Calculated properties

Calculations on tungsten substituting for tantalum in strontium tantalum nitride (Sr2TaN3) (Cmc2_1, orthorhombic) with DD-RSH-CAM (remark: further charges may be stable) yield a donor level (+/0) above E_v of 3.42 eV, a donor level (+/0) below E_c of 0.46 eV, an acceptor level (0/-) above E_v of 3.82 eV and an acceptor level (0/-) below E_c of 0.05 eV.
With r2SCAN with HSE06 band edges, we obtain for cobalt substituting for germanium in zinc-blende Ge0.5Si0.5 (F-43m, cubic) an emission FWHM at 300 K for electron capture in charge state 0 of 0.30 eV.
With r2SCAN, we obtain for the KSi2P3(11-1) surface (C2/c, monoclinic) (outermost layer Si, subsurface 2 P and 2 P) a Si surface-atom displacement along the outward normal, referenced to the slab center of -0.65 Å.
With r2SCAN, we obtain for the boron–nitrogen complex (B(Ge)–N(Ge)) in diamond-cubic Ge an association energy (positive means attraction) for B(Ge)^{-} + N(Ge)^{+} ⇌ (B(Ge)-N(Ge))^{0} of 0.10 eV and an association energy (positive means attraction) for B(Ge)^{-} + N(Ge)^{0} ⇌ (B(Ge)-N(Ge))^{-} of -0.18 eV.
With r2SCAN with HSE06 band edges, we obtain for dysprosium substituting for tin in titanium tin oxide (TiSn3O8) (Immm, orthorhombic) (Wyckoff site 2b, x = 0, y = 0.5, z = 0.5, growth conditions minimizing the defect formation energy) (remark: further charges may be stable) an E_form at the VBM (q = +1) of 2.77 eV, an E_form at the VBM (q = 0) of 2.54 eV and an E_form at the VBM (q = -1) of 3.09 eV.
Calculations on GaGeSe3 (P-31m, trigonal) with r2SCAN+rVV10 yield an E_exf of 16.7 meV/Å², an exfoliation energy E_exf of 59 meV/atom, an E_exf (lower-energy stacking) of 18.2 meV/Å², a monolayer E_vac − E_VBM of 6.12 eV and a monolayer electron affinity of 4.49 eV.
With r2SCAN, we obtain for the full-Heusler Ni2MnSb(110) surface (outermost layer Ni2MnSb, subsurface Ni2MnSb) a m_loc of the uppermost Mn sites of 4.12 Bohr magnetons.
Calculations on the (010) surface of strontium hafnium sulfide (Sr2HfS4) (Pbam, orthorhombic) (outermost layer Sr, subsurface S and, on the other side, outermost layer S, subsurface Hf) with r2SCAN+rVV10 yield an average surface energy of 0.79 J/m^2, an E_SS − E_V (filled surface states) of 0.14 eV and an average tensile surface stress (τ_11 + τ_22)/2 of 0.3 N/m.
Calculations on an oxygen vacancy defect in BaGe4O9 (P321, trigonal) (6g (0.25, 0.51, 0.33)) with r2SCAN with HSE06 band edges (remark: further charges may be stable) yield a ZPL position for electron capture by a center of charge +1 of 2.73 eV, a structural relaxation energy after a defect of charge +1 captures an electron of 1.60 eV, a ⟨ħω⟩ (e⁻ capture, initial q = +1) of 49 meV, a lower bound on the Huang–Rhys factor S for electron capture in charge state +1 of 32.7, a classical energy barrier to non-radiative electron capture by the defect in charge state +1 of 0.20 eV and a luminescence band maximum for radiative capture of an electron by the defect with charge +1 of 1.13 eV.
Calculations on the (010) surface of Zr-Ga compound ZrGa2 (Cmmm, orthorhombic) (outermost layer Ga, subsurface Zr) with r2SCAN yield a WF of 3.9 eV.
Calculations on a gold antisite on the barium site in barium gold tin sulfide (BaAu2SnS4) (C222_1, orthorhombic) (under the most favorable growth conditions for the defect) with r2SCAN+rVV10 with HSE06 band edges yield a defect formation energy E^f for a mid-gap Fermi level of 1.42 eV.
Calculations on an arsenic vacancy defect in SrLaAsSe (R3m, rhombohedral) with r2SCAN+rVV10 with HSE06 band edges (remark: further charges may be stable) yield a triple donor level (3+/2+) above E_v of 0.25 eV, a triple donor level (3+/2+) below E_c of 1.11 eV, a double donor level (2+/+) above E_v of 1.23 eV, a double donor level (2+/+) below E_c of 0.14 eV, a donor level (+/0) above E_v of 1.35 eV and a donor level (+/0) below E_c of 0.02 eV.